Computed values

formula, space group, functional, remark, Curie-Weiss temperature θCW [K]
hexagonal CuAuO₂ (copper gold oxide), No. 194, DFT-r2SCAN, -, 245
CoNiP, F-43m, DFT-r2SCAN, "The state that began with all its spins parallel has lost its moments, and lies 20 meV per spin above this order in r2SCAN, which is far less than parallel spins do in the model. So its spins don't follow the model, and none of these values can be relied on", -35
tetragonal Nb₆WFe intermetallic, No. 139, DFT-r2SCAN, -, 288
A-site ordered spinel LiGaCr₄O₈, -, DFT-r2SCAN, -, -283
cubic Ca₃Co₄Ga₄ intermetallic, No. 217, DFT-r2SCAN, "With all its spins parallel, the crystal lies 57 meV per spin above this order in r2SCAN, which is far more than in the model. So its spins don't follow the model, and none of these values can be relied on", 105
4H-BaRuO₃, -, DFT-r2SCAN, -, 117
triclinic Ca₅Cu₂Rh₂O₁₂ (calcium copper rhodium oxide), No. 1, DFT-r2SCAN, -, -89
orthorhombic YCo₂RhB₂ (yttrium cobalt rhodium boride), No. 65, DFT-r2SCAN, -, 82